Calculated properties

In₃Ga₂P₄Sb (space group R3m, #160), (11-20) face, 8.2 Å thick / HSE (remark: doubtful: it includes the strain energy of another functional's geometry) / surface energy σ 0.46 J/m^2
Ga5Al2Sb7 (space group I-4m2), Sn substituting for Sb (site 4 of 4), 7.14% Sn / BLYP (remark: doubtful) / total magnetization of the cell 0.403 μ_B / largest single-site spin moment (m_max) 0.098 μ_B